Calculated properties

We ran DFT-r2SCAN on a substitutional phosphorus impurity at the zinc site in OZn (charge state +3) (remark: such values missed their lab check) and found that its O 1s binding-energy shift from the defect-free crystal in the initial-state approximation (average of 4 atoms 1.6 Å from the defect center) is 2.63 eV and its O 1s initial-state CLS (binding-energy scale, perfect-crystal reference) of one atom at a distance of 3.3 Å from the defect centre is 1.30 eV.
When an O atom (neighbours Ga at 1.88 Å (which has 4 O), Zn at 1.98 Å (4 O), In at 2.24 Å (7 O); 2.75 Å from the defect) at an O vacancy (charge +1; the missing O was bonded to 1 In, 2 Ga and 1 Zn; nearest metals Ga at 1.8 Å, Ga at 1.9 Å, In at 2.7 Å, Zn at 2.9 Å and Zn at 3.7 Å) in amorphous InGaZnO4 of low density (5.24 g/cm³) is calculated with LAK on r2SCAN geometries (remark: a learned potential made the glass; this form is never the stable one in HSE06), the local s spin magnetization inside the PAW sphere is 0.004 electrons and the p-orbital spin population in the atom's PAW sphere is 0.065 electrons.
We ran r2SCAN+rVV10 on the reaction SiH3(NSi2H6) → SiH3* + NSi2H6* on bare Cu(111) (0.88 nm² cell) and found that its Si–N separation at the saddle point for the bond that breaks is 2.51 angstrom and its lower limit of the transition-state imaginary frequency is 244 cm-1.
We ran r2SCAN on r2SCAN+rVV10 geometries on a Si atom (in C4H12NSi; bonded to N and 2 C, and to O of the surface) of the adsorbed product of the step O-H* + SiMe2(NMe2)2 → O-SiMe2(NMe2)* + HNMe2 on amorphous SiO2 with 4.1 OH per nm² (coverage 0.69 per nm²) (remark: one small patch, and a learned potential made the glass; the surface is metastable, as it has a lower form; the product may have lower forms) and found that its Bader effective charge of silicon in the ground state is 2.96 e, its final-state Bader charge of Si, including the core-hole charge is 2.44 e and its extra electrons in the adsorbate's Bader volumes with the core hole relative to the ground state (overestimate of charge transfer) is 0.21.
When an O atom (bonded to 4 In; 3.44 Å from the defect) at an O vacancy (charge +2; the missing O was bonded to 3 In; nearest metals In at 2.2 Å, In at 2.6 Å, In at 2.7 Å, In at 3.4 Å and In at 3.7 Å) in In2O3 (amorphous) is calculated with DFT-r2SCAN (remark: not checked against measurements; a learned potential made the glass; includes a lasting rearrangement of the glass; without the cell's charged background, about 0.2 eV higher per unit of positive charge; with the core hole its sign may differ), the initial-state O 1s core-level binding energy shift relative to the O average in the defect-free film is 0.69 eV and the initial-state oxygen 1s core-electron binding energy minus that of the same atom without the defect is 0.31 eV.
When the reaction RuO4 → RuO3* + O* at a full inhibitor layer of 3-hexyne (bound by hexyne → C6H9* + ½ H2; 3.2 per nm²) on bare ruthenium(0001) (1.57 nm² surface unit cell, gas-phase pressure of 10 Pa) is calculated with transition-state theory on rev-vdW-DF2//r2SCAN+rVV10 (remark: not checked against measurements; from a constrained structure, not a true saddle; its electronic state is in doubt; the adsorbed precursor is ionized, so this holds only at about one per cell; the top may be a constrained point on the way into the layer; with estimated vibrations), the log10 of the net rate per site in s⁻¹ at 150 °C, ignoring competing reactions is 4.3, the log10 of the net rate per site in s⁻¹ at 250 °C, ignoring competing reactions is 4.2 and the log10 of the net rate per site in s⁻¹ at 350 °C, ignoring competing reactions is 4.0.
When the electron-induced loss of a singly charged bromine cation from gas-phase TeOBr leaving neutral TeO and 2 free electrons is calculated with ωB97M-V//ωB97X-D3(BJ) (remark: not checked against measurements), the thermodynamic energy threshold E_thr at 0 K is 13.67 eV.
We ran HSE06 on r2SCAN geometries on an O atom (neighbours Zn at 1.89 Å (which has 2 O), Zn at 1.97 Å (4 O), Zn at 1.99 Å (4 O), Zn at 2.03 Å (4 O); 3.07 Å from the defect) at an O vacancy holding one H (charge 0; as H on metal; the missing O was bonded to 1 Ga and 3 Zn; nearest metals Zn at 1.8 Å, Ga at 1.9 Å, Zn at 2.2 Å, Zn at 2.7 Å and Zn at 3.5 Å) in amorphous multicomponent oxide with In, Ga and Zn cations in a mole ratio of 1:3:6 (remark: not checked against measurements; a learned potential made the glass; it may ionize in a larger cell; this form is never the stable one in HSE06) and found that its one-third of the trace of the ¹⁷O hyperfine tensor is -50.5 MHz, its principal ¹⁷O HFCC (smallest in magnitude) is -40.4 MHz, its principal ¹⁷O HFCC (middle in magnitude) is -40.7 MHz and its ¹⁷O hyperfine tensor eigenvalue of greatest magnitude is -70.5 MHz.
We ran scalar-relativistic MP2 on a neutral Be atom interacting with a neutral Y atom in vacuum (lowest state found, referenced to the free atoms) (remark: not checked against measurements) and found that its pair interaction energy at an interatomic distance of 0.35 Å is 980.3 eV, its pair interaction energy at an interatomic distance of 0.4 Å is 701.5 eV, its pair interaction energy at an interatomic distance of 0.45 Å is 511.2 eV, its pair interaction energy at an interatomic distance of 0.5 Å is 380.5 eV, its pair interaction energy at an interatomic distance of 0.6 Å is 224.8 eV and its pair interaction energy at an interatomic distance of 0.7 Å is 141.9 eV.
We ran transition-state theory on HSE06-D3(BJ)//r2SCAN+rVV10 on the reaction Hf(OiPr)4 → Hf(OiPr)3* + OiPr* (Hf(OiPr)4 = tetraisopropoxohafnium) on amorphous Al2O3 with 7.2 OH per nm² (2.22 nm² cell, gas at 10 Pa) (remark: r2SCAN+rVV10 missed its lab check on sticking probabilities; a higher saddle may lie on the way; an unconfirmed saddle; includes a surface proton's move; one patch of a glass that a learned potential made; other bonds change too; the saddle may be that of another motion; the slab has a lower form; with estimated vibrations) and found that its log10 k_fwd (k_fwd in s⁻¹, adsorbed reactant) at 250 °C is 11.4.
When TiSi2 (Fddd) (C54 structure, axes b < a < c, in biaxial tension in (100), equal strains in the plane, free along its normal) is calculated with DFT-r2SCAN (remark: past the first instability in r2SCAN), the min. phonon freq. (10% biaxial strain, small-supercell q-points, excl. Γ acoustic modes, imaginary if < 0) is -0.95 THz and the min. phonon freq. (12% biaxial strain, small-supercell q-points, excl. Γ acoustic modes, imaginary if < 0) is -3.73 THz.
We ran RPBE//rev-vdW-DF2 on the elementary step cyclo[CH(CH2CH3)CH2CH2CH2CH2]* ⟶ cyclo[C(CH2CH3)CH2CH2CH2CH2]* + H* on the Ru/Si-terminated (110) facet of RuSi in the CsCl structure and found that its saddle-point energy with respect to the gaseous reactant is 2.23 eV.
We ran B2GP-PLYP-D3(BJ)//ωB97X-D3(BJ) on the gas-phase dissociative ionization e⁻ + Ti(OMe)4(OH2) → Ti(OMe)4 + H2O⁺ + 2 e⁻ (remark: not checked against measurements) and found that its thermodynamic energy threshold E_thr at 0 K is 12.81 eV.
When the reaction P-O + NH3 → P-NH2 + H-O of one molecule with one P-O bond in phosphosilicate glass (P/Si molar ratio 0.125, simulated as Si32P4O74) (one bond selected for low E_TS, r = 1.58 Å, CN(attacked P) = 4 O, CN(leaving O) = 2 P, θ(P–O–P) = 132°) is calculated with rev-vdW-DF2 on r2SCAN+rVV10 geometries (remark: barely checked against measurements; the glass is a bond-switching model; other bonds change too; probably about 0.2 eV too low, to judge by coupled cluster on molecules; includes the molecule's move from another atom, where it may react more easily), the energy barrier relative to the most stable pre-reaction complex at the bond is 1.86 eV.
When an O atom (of a hydroxyl; neighbours In at 2.21 Å (which has 6 O), In at 2.25 Å (5 O); H at 0.977 Å; 0.98 Å from the defect) at interstitial H (charge +1; as a hydroxyl; nearest metals Ga at 2.4 Å, In at 2.6 Å, In at 2.7 Å, In at 2.9 Å and In at 3.0 Å) in amorphous multicomponent oxide with In, Ga and Zn cations in a mole ratio of 1:2:1 is calculated with LAK ΔSCF on r2SCAN geometries (remark: a learned potential made the glass; without the cell's charged background, about 0.2 eV higher per unit of positive charge), the O 1s core-level shift (CLS) from the mean O binding energy in the pristine film is 0.92 eV.
When a shorted capacitor of tetragonal (P4mm) PbTiO3 (001) between SrO-ended SrRuO3(001) electrodes (13 cation planes thick, ending in TiO2, cubic perovskite SrRuO3 strained to fit the film, abrupt single-domain model, polarity named as it started, at the interface that the polarization points toward) is calculated with r2SCAN+rVV10 (remark: not checked against measurements; the film lost most of its polarization as it relaxed), the interface distance d from the film's terminal cations to the electrode's first atomic layer is 1.92 angstrom, the buckling of the first electrode layer is 0.08 angstrom, the areal Bader charge density of the nearer half of the electrode is 0.87 e/nm², the mean Bader charge q_Bader of the film's outermost O is -1.29 e and the maximum height of the film's O atoms above its outermost cation plane is -0.04 angstrom.
We ran LAK on r2SCAN geometries on an O atom (bonded to 4 In; 3.62 Å from the defect) at interstitial H (charge -1; as a hydroxyl; nearest metals Zn at 2.6 Å, In at 2.7 Å, In at 2.8 Å, Zn at 2.9 Å and In at 3.1 Å) in amorphous In-Zn-O with In:Zn = 2:1 (remark: such values missed their lab check; a learned potential made the glass; it may ionize in a larger cell; metals trap two of the electrons, and in HSE06 such forms are almost never as stable as charge +1) and found that its nuclear quadrupole coupling constant C_Q of ¹⁷O is -1.58 MHz.
When gaseous PMe3 (name: trimethylphosphine) is calculated with PBE0-D3(BJ)//ωB97X-D3(BJ) (remark: not checked against measurements), the adiabatic ionization energy is 7.58 eV.
We ran r2SCAN+rVV10 on wurtzite AlN with B on 16.7% of the cation sites ((0001) film at 0% biaxial strain, one quasi-random Al40B8N48 cell) and found that its volume per cation site is 19.10 Å3, its axial ratio c/a is 1.604, its mean wurtzite u value is 0.3813 and its (σ_xx + σ_yy)/2 with z along the plane normal, tensile positive is 0.0 GPa.
We ran dielectric-dependent range-separated hybrid r2SCAN on Cl on Zr's site in free-standing monolayer ZrNCl (β) (remark: the same atoms are lower as another defect; such values missed their lab check) and found that its E(-1/-2) - E_VBM is 3.38 eV, its E_CBM - E(-1/-2) is 0.50 eV and its defect level ε(-1/-2) with respect to the vacuum level is -4.59 eV.
When O2 on the 0.5 ML threefold-O (2×1) precovered W(110) surface (coverage 0.88 per nm², reacted: split into 2 × O (on W), 1 O-O bond opened) is calculated with vdW-DF2 (remark: not checked against measurements; other products may be lower), the E_ads for reactive adsorption from the gas phase (negative if exothermic) is -7.41 eV.
We ran r2SCAN-D4//ωB97X-D3(BJ) on dissociative ionization of gas-phase NiFCl by electron impact to give NiF⁺ + Cl + 2e⁻ (remark: not checked against measurements) and found that its thermodynamic energy threshold E_thr at 0 K is 13.68 eV.
We ran r2SCAN ΔSCF on an O atom (neighbours Zn at 2.01 Å (which has 4 O), In at 2.09 Å (6 O), In at 2.13 Å (6 O), In at 2.35 Å (6 O)) in amorphous In-Zn-O with In:Zn = 5:1 (defect-free, melt-quenched sample 1) (remark: not checked against measurements; a learned potential made the glass) and found that its O 1s core-level shift (CLS) from the mean O binding energy in the pristine film is 0.11 eV.
We ran RPBE//rev-vdW-DF2 on the reaction cyclo[C(C)CHCHCHCH]* → CHCHCHCHCC* on Mo(110) and found that its activation energy from the adsorbed reactant is 0.42 eV.
When a single interstitial Cu atom in a-La2Hf2O7 (total charge +2, E_F halfway between the band edges, sample mean over cells with the metal at each cell's lowest-energy site) is calculated with DFT-r2SCAN (remark: not checked against measurements; a learned potential made the glass), the insertion energy relative to bulk Cu is 1.83 eV and the dissolution energy with respect to a free Cu atom is -2.07 eV.
We ran PBE0-D3(BJ)//ωB97X-D3(BJ) on the gas-phase dissociation IrH(CO)2 → Ir(CO)2 + H (remark: not checked against measurements; includes a large, rough spin-orbit shift) and found that its energy required to break the bond at T = 0 K is 2.76 eV.
When adsorbed CH2N on the aluminum-terminated (001) surface of θ-phase CuAl2 precovered by 8.2 nitrogen atoms per square nanometer (lateral cell area: 1.46 nm²) is calculated with rev-vdW-DF2 (remark: the surface itself rearranges; the layer rearranges into a higher form than its reference, and a lower one may exist; the search may have missed a lower arrangement of the layer; may include a further rebuilding of the surface), the shortest interfacial C–Al bond, adsorbate C to surface Al is 2.00 angstrom, the shortest interfacial N–Al bond, adsorbate N to surface Al is 1.81 angstrom, the length of the C–H bond in the adsorbed state is 1.11 angstrom and the length of the C–N bond in the adsorbed state is 1.48 angstrom.
We ran ωB97M-V//PBE0-D3(BJ) on the gas-phase reaction ZrBr → Zr + Br (remark: not checked against measurements; spin-orbit coupling is treated only roughly; a ground state's spin is unsure) and found that its BDE at 298 K is 380.7 kJ mol⁻¹, its Gibbs free energy of reaction at 298 K and 1 bar is 354 kJ mol⁻¹, its Gibbs free energy of reaction at 500 K and 1 bar is 335 kJ mol⁻¹ and its Gibbs free energy of reaction at 700 K and 1 bar is 316 kJ mol⁻¹.
When a polar o-phase (Pca21) HfO2 (101) film with 4 layers of metal ions and vacuum on both sides (P along c, adsorption of 1 OH⁻ on the P+ surface and 1 H⁺ on the P− surface per 36 Å²) is calculated with r2SCAN+rVV10 (remark: not checked against measurements), the polar displacement at the film center normalized to the bulk value (along the bulk polar direction) is 128 %, the modulus of the in-plane polar displacement u_IP (cations relative to anions, slab centre) is 0.241 angstrom and the mid-film polar displacement δ_z (cations relative to anions, z toward the positive face) is 0.278 angstrom.
When the reaction CoBr2(g) + e⁻ → CoBr⁻(g) + Br(g) is calculated with CCSD(T)//ωB97X-D3(BJ) (remark: not checked against measurements; a ground state's spin is unsure), the thermodynamic energy threshold E_thr at 0 K is 2.19 eV.
When an O atom (bonded to 2 In and 1 Zn at 1.85 to 2.16 Å) in amorphous multicomponent oxide with In, Ga and Zn cations in a mole ratio of 2:1:1 (defect-free, melt-quenched sample 7) is calculated with HSE06 on r2SCAN geometries (remark: such values missed their lab check; a learned potential made the glass), the nuclear quadrupole coupling constant C_Q of ¹⁷O is 4.53 MHz.
We ran ωB97M-V//ωB97X-D3(BJ) on gaseous ZnMe(thf) (name: methyl(tetrahydrofuran)zinc) (remark: not checked against measurements) and found that its adiabatic electron affinity (anion is a weakly bound complex of fragments) is 0.84 eV.